{"compound": "4H polytype SiC(11-20), adsorbed O coverage 29.8 nm⁻² on the initially clean surface", "system": "reaction O(g) → O(surface), periodic surface cell, 1.07 nm² in area", "method": "r²SCAN+rVV10", "remark": "this method missed its lab check on metals; a rebuilt layer, which a real surface needn't reach", "average ΔE of reaction over the coverage range from zero to the present coverage [eV]": -6.34}
{"compound": "Ge(110):H with one H on every top-layer Ge atom, after uptake of 1.5 HCl per nm²", "system": "reaction HCl(g) → HCl(surface, split or whole), periodic surface cell, 1.36 nm² in area", "method": "(RPA+rSE)@PBEsol//r²SCAN+rVV10", "remark": "r2SCAN+rVV10 missed its lab check on metals; a rebuilt layer, which a real surface needn't reach", "average ΔE of reaction over the coverage range from zero to the present coverage [eV]": -0.34}
{"compound": "β-Si3N4(10-10) with 4.5 NH2 and 4.5 NH per nm², after replacing 4.5 NH2 per nm² by Cl", "system": "reaction NH2(surface) + 1/2 Cl2(g) → Cl(surface) + 1/2 N2(g) + H2(g), 1.32 nm² cell", "method": "r²SCAN+rVV10", "remark": "not checked against measurements", "average ΔE of reaction over the coverage range from zero to the present coverage [eV]": -0.15}
{"compound": "NH2/NH3-terminated GaN(0001) (3:1, one ligand on every top Ga) after NH2-to-Br exchange at 5.7 sites/nm²", "system": "reaction NH2(surface) + HBr(g) → Br(surface) + NH3(g), periodic surface cell, 1.05 nm² in area", "method": "rev-vdW-DF2//r²SCAN+rVV10", "remark": "not checked against measurements; a rebuilt layer, which a real surface needn't reach; the polar slab has an unscreened field", "average ΔE of reaction over the coverage range from zero to the present coverage [eV]": -0.90, "mean energy of reaction for raising the coverage from 2.9 per nm² to this value [eV]": -0.73}